Compound & Space group & System & Functional & Result \\
\hline
CaSrP2 & P-62m & temperature: 300, grain: 20, mass of: Sr, mass: 40.1 & Boltzmann equation in r2SCAN, with Sr's mass set to 40.1 & mean lattice thermal conductivity in grains of 20 nm at 300 K by the Boltzmann equation in r2SCAN, with one element's mass changed 2.22 W/(m K) \\
Sc3YO6 & Ia-3 & - & r2SCAN meta-GGA & shear modulus 79 GPa; Young's modulus 207 GPa \\
K3HfS3 & C2/m & - & r2SCAN+rVV10 & shear modulus 11 GPa; Young's modulus 28 GPa \\
WTa2 & I4/mmm & - & r2SCAN meta-GGA & mean ε2 of the transitions between bands from 800 to 2500 nm 25.6; mean absorption of a small sphere in water from 700 to 1350 nm 5.7 μm² per μm³; mean absorption of a small sphere in water from 400 to 700 nm 12.7 μm² per μm³ \\
La2S3 & Pnma & (100) surface & r2SCAN meta-GGA & surface energy 0.49 J/m² \\
AlGaSb2 & R3m & - & TASK & calculated band gap 1.06 eV \\
Ag2CdSnTe4 & I-4 & (121) surface & r2SCAN meta-GGA & surface energy 0.33 J/m² \\
CrBF5 & C2/c & - & Boltzmann equation in the hybrid HSE06 & mean width of the phonons, as a share of their frequency, at 300 K by the Boltzmann equation in HSE06 32.29 % \\
Ti4Li2O9 & C2/m & - & r2SCANh & calculated least direct gap 4.59 eV; density 3.14 g/cm³; energy above competing phases 55 meV/atom \\
spinel Cr2CdO4 & Fd-3m & - & HSE06 hybrid DFT & calculated band gap 3.96 eV \\
Ru3Hf5 & P4/mmm & - & r2SCAN meta-GGA & volume 17.9 Å³ per atom \\
TlZr4C3 & P6_3/mmc & - & r2SCAN meta-GGA & density 7.94 g/cm³; energy above competing phases 1 meV/atom; cohesive energy 6.86 eV/atom; states at Fermi level 0.23 per eV per atom \\